Simulation summary

According to rev-vdW-DF2, a 2D form of C (R3̄m) (2-layer stack) (remark: without LO-TO splitting) has an ω_max(Γ) of 1573 1/cm.

According to PBE+D3(BJ), a 2D form of YCI (C2/m) (2-layer stack) has a density of states N(E) averaged over approximately EF ± 0.2 eV of 0.284 states/eV per atom.

According to PET-OMat-S+D3(BJ) (machine-learned potential), Sc2AlN3 (I4/mmm) has a V/N of 10.4 A^3/atom.

At the PET-OMat-S (machine-learned potential) level, Ga₃In₂AsSb₄ (Cm) shows a Voigt–Reuss–Hill shear modulus of 24.51 GPa, a Young's modulus E in the Hill approximation of 61.79 GPa, a Voigt-Reuss-Hill Poisson ratio ν_VRH of 0.261 and a calculated Vickers hardness (empirical relation) of 3.700 GPa.